First-principles data

According to r²SCAN, interstitial Al in Zr8C4O3 (C2/m) has a change of the cell's net moment with one Al atom added of 0.00 μB.